Simulation summary

Ba2MgAl2As4 [C2/m] by DFT (PBEsol) -> elastic Debye temperature θD 272.1 K
Au2SnSb [R-3m, no. 166] by hybrid DFT (HSE06) -> elastic Debye temperature θD 140.3 K
Ni2TaAl3 [Cmmm, no. 65] by hybrid DFT (HSE06) -> elastic Debye temperature θD 434.6 K
BeZn2CdTe4 [P-42m, no. 111] by DFT (PBEsol) -> elastic Debye temperature θD 220.8 K
TaNbNi2 [P4/mmm] by DFT (PBEsol) -> elastic Debye temperature θD 299.5 K
Sc2GaN3 [P2_1/m, no. 11] by DFT (PBEsol) -> elastic Debye temperature θD 713.3 K
Ca2VO3 [Immm, no. 71] by HISS -> elastic Debye temperature θD 686.2 K
FrMnBr3 [P6_3/mmc, no. 194] by DFT (PBEsol) (remark: not the ground state) -> elastic Debye temperature θD 118.8 K
Zr2Pt2GaP [I-42d] by DFT (PBEsol) -> elastic Debye temperature θD 298.7 K
YGa6AlN8 [P-42m, no. 111] by DFT (PBEsol) -> elastic Debye temperature θD 534.3 K
CsNaMg2Sb2 [P-3m1] by DFT (PBEsol) -> elastic Debye temperature θD 209.5 K
BaCuZnAl [R3m, no. 160] by DFT (PBEsol) -> elastic Debye temperature θD 245.6 K
AgBC4P3N [R3m, no. 160] by PET-OMAD-S (machine-learned potential) -> elastic Debye temperature θD 193.2 K
In2BP3 [I-4m2] by DFT (PBEsol) -> elastic Debye temperature θD 362.1 K, harmonic average of the effective mass of holes over crystal directions 0.165 mₑ
Sc2Ti2O7 [C2/m] by DFT (r2SCAN) -> elastic Debye temperature θD 552.7 K
SrLuAgSe3 [Cmcm, no. 63] by DFT (PBEsol) -> elastic Debye temperature θD 202.2 K, harmonic average of the effective mass of holes over crystal directions 0.342 mₑ
Pb2IrBiO6 [R-3, no. 148] by DFT (r2SCAN) -> elastic Debye temperature θD 284.1 K
Cs3Ag2AuCl6 [C2/m] by hybrid DFT (HSE06) -> elastic Debye temperature θD 58.19 K
Mg3Zn3S4Se2 [P3m1, no. 156] by DFT (PBEsol) -> elastic Debye temperature θD 300.2 K
CsRb2Br3 [P-3m1] by DFT (PBEsol) -> elastic Debye temperature θD 128.7 K
ordered Sc0.6Al0.4N [Immm, no. 71] by DFT (PBEsol) -> elastic Debye temperature θD 938.7 K, harmonic average of the effective mass of holes over crystal directions 0.411 mₑ
Rh4IrPtCu6 [Cm] by PET-OMAD-S (machine-learned potential) -> elastic Debye temperature θD 368.3 K
TiNbAl6 [Cmmm, no. 65] by DFT (PBEsol) -> elastic Debye temperature θD 662.1 K
CuAgZnSiS4 [I-4, no. 82] by DFT (PBEsol) -> elastic Debye temperature θD 321.9 K